{"compound": "unsupported 8-cation-layer (011) slab cleaved from ferroelectric o-HfO₂ (Pca21)", "system": "polar axis ∥ c, 1 (3 O → 2 N)/37 Å² per face", "method": "one-shot HSE06 on r2SCAN+rVV10 orbitals and geometries", "remark": "not checked against measurements", "relative energy of the parent bulk polymorph, referenced to bulk monoclinic P21/c [meV per cation]": 71.9}
{"compound": "a free-standing (111) film of 8 cation layers cut from polar orthorhombic (Pca21) ZrO2", "system": "polar axis c, bare", "method": "r2SCAN on r2SCAN+rVV10 geometries", "remark": "not checked against measurements", "relative energy of the parent bulk polymorph, referenced to bulk monoclinic P21/c [meV per cation]": 50.0, "E_vac(P+ face) − E_vac(P− face) [eV]": -2.55}